First-principles data

a-InGaZnO (In:Ga:Zn = 2:1:1), In atom (bonded to 6 O; 3.92 Å from the defect) at an O vacancy (charge 0; the missing O was bonded to 2 Ga and 1 Zn; nearest metals Zn at 1.5 Å, Ga at 1.6 Å, Ga at 2.3 Å, Ga at 2.5 Å and Ga at 3.4 Å) by r2SCAN (remark: such values missed their lab check, which had only other elements; a learned potential made the glass) => quadrupole coupling C_Q of ¹¹⁵In -172 MHz, field-gradient asymmetry η 0.48
aqueous cleavage of the Si-O bond of Si(CH=CH2)(OH)2-OSiH3 (a cluster model of a low-k film or a silane's monolayer) by water (helped by H3PO4), 3 additional explicit water molecules, 1 M etchant, associative mechanism by r²SCAN-D4/SMD//B3LYP-D4 (remark: this method missed its lab check; the change with temperature is unreliable) => log10 of the Eyring rate per bond in s⁻¹ (80 °C, 1 mol/L of etchant) 0.3, log10 of the Eyring rate per bond in s⁻¹ (160 °C, 1 mol/L of etchant) 0.4
Ta(HCl)(NH2)Cl2 adsorbed on the nitrogen-terminated (10-11) face of epsilon-phase TaN by optB88-vdW//rev-vdW-DF2 (remark: the same calculation in rev-vdW-DF2 missed its lab check; some starts fell apart, so it may be short-lived) => formation energy (against Ta(s), HCl(g), NH3(g) and H2(g)) -5.76 eV
a-InGaZnO (In:Ga:Zn = 1:1:2), Ga atom (bonded to 5 O; to 4 O without the defect; 2.50 Å from the defect) at interstitial H (charge -1; as a hydroxyl; nearest metals Zn at 2.3 Å, Zn at 2.3 Å, Ga at 2.5 Å, Ga at 2.8 Å and In at 3.0 Å) by HSE06 on r²SCAN geometries (remark: such values missed their lab check; a learned potential made the glass; metals trap two of the electrons, and in HSE06 such forms are almost never as stable as charge +1) => quadrupole coupling C_Q of ⁷¹Ga -10.4 MHz
InGaZnO4 (amorphous), O atom (neighbours Zn at 1.96 Å (which has 4 O), Ga at 2.03 Å (5 O), In at 2.13 Å (5 O), In at 2.29 Å (6 O); 2.71 Å from the defect) at an O vacancy (charge +2; the missing O was bonded to 1 In, 1 Ga and 2 Zn; nearest metals Zn at 2.2 Å, Zn at 2.4 Å, In at 2.4 Å, Ga at 3.0 Å and In at 3.6 Å), convolved with a 1 eV broadening function, energies calibrated on the observed peak of ZnO by LAK with a full core hole on r²SCAN geometries (remark: such values missed their lab check; a learned potential made the glass; includes a lasting rearrangement of the glass) => onset of the O K-edge absorption (where the cross-section reaches 0.25 Mb) 531.26 eV, centroid of the O K-edge absorption (over 528 to 548 eV) 538.62 eV, peak energy of the O K-edge absorption (1st of 3 peaks) 534.0 eV, peak energy of the O K-edge absorption (2nd of 3 peaks) 538.4 eV, peak energy of the O K-edge absorption (3rd of 3 peaks) 541.9 eV
Co_Hf defect in a free-standing 1T-HfS2 monolayer by rev-vdW-DF2 (remark: a carrier spreads over the cell; its spin or shape changed in this method; not checked against measurements) => formation energy when neutral (from hcp Co and hcp Hf) 5.24 eV
electron-impact ion-pair formation from gas-phase In(O2CH) giving In⁺ + O2CH⁻ by PBE0-D3(BJ)//ωB97X-D3(BJ) (remark: not checked against measurements) => thermochemical threshold energy at 0 K 6.79 eV
a-InGaZnO (In:Ga:Zn = 2:3:1), O atom (bonded to 2 Ga and 1 Zn; 3.09 Å from the defect) at an O vacancy (charge 0; the missing O was bonded to 1 In and 2 Ga; nearest metals Ga at 1.4 Å, Ga at 1.7 Å, In at 2.3 Å, Ga at 3.5 Å and Zn at 3.6 Å) by HSE06 on r²SCAN geometries (remark: such values missed their lab check; a learned potential made the glass) => quadrupole coupling C_Q of ¹⁷O 6.65 MHz
hydrogenated amorphous silicon carbide (SiC:H) with 42% H (modelled as Si40C44H60), reaction Si-C + H2O → Si-OH + H-C of one molecule with one Si-C bond, at one 1.88 Å bond picked as typical, with the attacked Si bonded to 4 C, and the leaving C to 2 H and 2 Si at angles of 107°, 108° and 111° to the bond by r²SCAN on r²SCAN+rVV10 geometries (remark: the same calculation in r2SCAN+rVV10 missed its lab check on reaction energies; the glass is a bond-switching model) => reaction energy (from the free gas and the empty glass, negative if favourable) 0.67 eV
gas-phase reaction NiF → Ni + F by ωB97M(2)//PBE0-D3(BJ) (remark: a ground state's spin is unsure; the program warned about an electronic state) => bond dissociation enthalpy at 298 K 447.6 kJ/mol
SiO2/Si(001) interface, Si dangling bond (backed by three O) (charge +1; 3.4 Å into the amorphous SiO2 from the interface; nearest its centre are Si at 0.0 Å, O at 1.6 Å and O at 1.6 Å) in a stack by PBEsol on HSE06 geometries (remark: atoms' shifts narrowly missed their lab check; one small model of the interface) => initial-state Si 2p binding-energy shift caused by the defect (one atom 3.1 Å from the defect's centre) 0.88 eV, initial-state Si 2p binding-energy shift caused by the defect (one atom 3.2 Å from the defect's centre) 1.50 eV, initial-state O 1s binding-energy shift caused by the defect (one atom 3.2 Å from the defect's centre) 1.01 eV, initial-state O 1s binding-energy shift caused by the defect (one atom 3.4 Å from the defect's centre) 1.37 eV, initial-state O 1s binding-energy shift caused by the defect (one atom 3.5 Å from the defect's centre) 0.63 eV, initial-state O 1s binding-energy shift caused by the defect (one atom 3.6 Å from the defect's centre, the lower in value of 2 sorts there) 0.68 eV
the reaction MoCl5* → MoCl4* + Cl* on Si-terminated tetragonal MoSi2(112) precovered with 7.3 H per nm², 1.24 nm² cell by harmonic transition-state theory on optB88-vdW//rev-vdW-DF2 (remark: the same calculation in rev-vdW-DF2 missed its lab check on clean surfaces' barriers; the layer rearranges into a higher form than its reference, and a lower one may exist; it may split as it lands; the surface itself rearranges; may be too fast, as any rise to the separated fragments isn't counted) => log10 of the forward rate constant in s⁻¹ (200 °C) 6.8, log10 of the forward rate constant in s⁻¹ (300 °C) 7.7, log10 of the forward rate constant in s⁻¹ (400 °C) 8.4
the reaction SiI* → I* + Si* on Mo(321) by harmonic transition-state theory on RPBE//rev-vdW-DF2 (remark: the saddle is mainly another motion than the bond's breaking) => log10 of the forward rate constant in s⁻¹ (200 °C) 9.7, log10 of the forward rate constant in s⁻¹ (300 °C) 10.2, log10 of the forward rate constant in s⁻¹ (400 °C) 10.5, log10 of the backward rate constant in s⁻¹ (300 °C, per site at unit coverages) -6.6
surface reaction cyclo[C(O)CCHCHCHCHCHCH](ads) → cyclo[C(O)CCCHCHCHCHCH](ads) + H(ads) on Cu(111) by optB88-vdW//rev-vdW-DF2 (remark: not checked against measurements) => reaction energy (each species adsorbed separately) 0.78 eV
SiH2N(CH3)2 adsorbed on W(110) by rev-vdW-DF2 (remark: this method missed its lab check) => formation energy (against CH4(g), NH3(g), SiH4(g) and H2(g)) -1.19 eV
freestanding anatase (I41/amd) TiO2 (112) slab with 6 cation layers, adsorbate density 1 HF/29 Å² on each face by PBEsol on r²SCAN+rVV10 geometries (remark: not checked against measurements; these methods wrongly put other TiO2 phases below rutile) => energy relative to the bulk rutile (P42/mnm) phase and free HF at 0 K -45.8 meV per cation, energy of the crystal that it was cut from relative to the bulk rutile (P42/mnm) phase -63.4 meV per cation
surface reaction cyclo[CCHCH(O)CH2CH2CH](ads) → cyclo[CCCH2CH2CH(O)CH](ads) + H(ads) on Ru(0001) by r²SCAN+rVV10//rev-vdW-DF2 (remark: not checked against measurements) => reaction energy (each species adsorbed separately) -0.30 eV
clean (100) surface of TiN, reaction Mo(PhEt)2 → C16H19Mo* + H* (by C-H scission, on the surface's metal atoms; Mo(PhEt)2 = bis(ethylbenzene)molybdenum) at a full inhibitor layer of trimethoxy(propyl)silane (bound by Si(nPr)(OMe)3 → SiC5H13O2* + CH3O*; 1.7 per nm²), A = 1.78 nm², P = 10 Pa by transition-state theory on r²SCAN+rVV10 (remark: not checked against measurements; an unconfirmed saddle; assumes that the H is carried off; with estimated vibrations) => log10 of the net rate per site in s⁻¹, ignoring competing reactions (150 °C) -19.4, log10 of the net rate per site in s⁻¹, ignoring competing reactions (250 °C) -16.0, log10 of the net rate per site in s⁻¹, ignoring competing reactions (350 °C) -13.7
gaseous LaH(NHMe)2, name: hydridobis(methylamido)lanthanum by ωB97M-V//ωB97X-D3(BJ) (remark: not checked against measurements) => vertical ionization energy 8.09 eV, adiabatic ionization energy (the cation is rearranged) 6.02 eV, vertical electron affinity 0.08 eV, adiabatic electron affinity 0.25 eV, anion vertical detachment energy 0.36 eV
reaction AlH3(N(CH3)3)* → AlH2(N(CH3)3)* + H* on Al-terminated θ-CuAl2(001) precovered with 1.1 dmap per nm², 1.83 nm² cell, dmap: 1-dimethylamino-2-propoxide by harmonic transition-state theory on optB88-vdW//rev-vdW-DF2 (remark: the same calculation in rev-vdW-DF2 missed its lab check on clean surfaces' barriers; the surface itself rearranges; may be too fast, as any rise to the separated fragments isn't counted) => log10 of the forward rate constant in s⁻¹ (200 °C) 8.8, log10 of the forward rate constant in s⁻¹ (300 °C) 9.7, log10 of the forward rate constant in s⁻¹ (400 °C) 10.3, log10 of the reaction probability per collision from the gas (300 °C, if the layer doesn't block it) 0.0
Ta [Im-3m], Fe on Ta's site by RPBE (remark: the same calculation in PBEsol missed its lab check) => relaxation volume -8.1 Å³, slope of the formation energy with tensile biaxial strain in the (110) plane 93 meV/%, slope of the formation energy with tensile strain under uniaxial stress along [100] 23 meV/%
substitutional hydrogen on an oxygen site, H_O, in amorphous indium gallium zinc oxide (In:Ga:Zn = 1:3:6), mean of the values at the individual sites by HSE06 (relaxed in HSE06) (remark: a learned potential made the glass; not checked against measurements) => lowest single-hop barrier (charge +1, from H on metal to a hydroxyl) 1.26 eV, lowest single-hop barrier (charge +1, H moves among the metals) 1.48 eV
Si(100)-(2×1) slab, one OH plus one H per dimer, every OH on the same row side, etch step (*Si)2(*SiH)Si(OH) + HF(g) + H2O(g) → (*Si)2(*SiH)SiF + H2O(g) + H2O(g) (HF replacing OH, with H2O as the proton's relay), 1.18 nm^2 surface supercell by transition-state theory on r²SCAN+rVV10 (remark: this method missed its lab check on barriers; a higher saddle may lie on the way; the products lie above the transition state) => log10 of the rate constant of crossing the barrier in s⁻¹ (from the adsorbed state, 25 °C) -0.2, log10 of the rate constant of crossing the barrier in s⁻¹ (from the adsorbed state, 250 °C) 4.8, log10 of the rate constant of crossing the barrier in s⁻¹ (from the adsorbed state, 600 °C) 7.3
triclinic HfZrO4 (hafnium zirconate) [P-1], substitutional Cr on the Zr site, ordered alloy by DD-RSH-CAM => distance from the Cr atom to its nearest neighbour, O (charge +2) 1.59 Å, displacement of the Cr atom from the lattice site (charge +2) 0.25 Å, distance from the Cr atom to its nearest neighbour, O (charge +1) 1.59 Å, displacement of the Cr atom from the lattice site (charge +1) 0.28 Å, distance from the Cr atom to its nearest neighbour, O (charge 0) 1.79 Å, displacement of the Cr atom from the lattice site (charge 0) 0.27 Å